First-principles data

triclinic Hf6 Ir5 Rh1 (space group P-1, No. 2), Ir_Hf^{×} (site 1 of 3), 24-atom cell; PBEsol; average DOS within approximately ±0.4 eV of the Fermi level: 0.526 states/eV per atom
trigonal Cd2 P2 Ra1 (space group P-3m1, No. 164); PET-MAD-S 1.6 (machine-learned potential) (remark: without LO-TO splitting); highest Γ-point phonon frequency: 286 1/cm
Ba2CaF6 (space group Immm), (010) surface, 5.9 Å film; r2SCAN+SOC (remark: doubtful: it includes the strain energy of another functional's geometry); E_surf: 0.68 J/m^2
Hf5MnRh4 (space group P4/mmm), (101) surface, 9.4 Å film; r2SCAN; calculated energy band gap: 0.00 eV
tetragonal Nb1 Rh1 (space group P4/mmm, No. 123), Sc_Nb, 1 in 16; r2SCAN (remark: doubtful); energy of substitution: -0.57 eV
cubic Pt1 Ta3 (space group Pm-3n, No. 223); BEEF-vdW; E_form: -0.37 eV/atom
tetragonal Al1 Fe1 Ga1 (space group I4mm, No. 107), Al_Fe^{×}, 27-atom cell; r2SCAN+rVV10 (remark: doubtful); total magnetization of the cell: 0.206 μB; max. atomic spin moment m_s: 1.093 μB
rhombohedral Au1 Co1 In2 Sb2(11-20) surface (space group R-3m, No. 166), 4.4 Å film; r2SCAN+rVV10; average DOS within approximately ±0.2 eV of the Fermi level: 0.512 states/eV per atom
monoclinic C5 Hf1 Ta5 (space group C2/m, No. 12), B_i^{×}, 33-atom cell; HSE06; average DOS within approximately ±0.4 eV of the Fermi level: 0.245 states/eV per atom
Cd3SSe2 (space group P63mc), (10-10) surface, 3.7 Å film; HSEsol; calculated energy band gap: 2.61 eV
Ti8C2N (space group C2/m), (001) surface, 9.0 Å film; r2SCAN; vacuum work function: 4.45 eV
orthorhombic Na2 Pt1 S2 (space group Immm, No. 71); HSE06 (remark: doubtful: it includes the strain energy of another functional's geometry); E_form: -1.00 eV/atom